{"formula": "Sr₂Mg₂Sb₃", "sg": "P1̄", "case": "neutral point defect V_Sr (11-fold site), 28-atom cell, chemical potentials of the pure elements", "xc": "PET-OMat-S (machine-learned potential)", "formation energy [eV]": 3.44}